Simulation summary

formula	case	functional	remark	stable charge state at the VBM of GaN [e]	stable charge q at the GaN conduction-band edge Fermi level position [e]
nitrogen vacancy (V_N) in the vicinity of the Al2O3/GaN(0001) interface	6.1 Å into the GaN from interface 2, the N face, (000-1), of GaN against Al2O3, at a site bonded to 4 Ga	hybrid DFT (HSE06)	one site in one model; shallow levels aren't counted	3	-1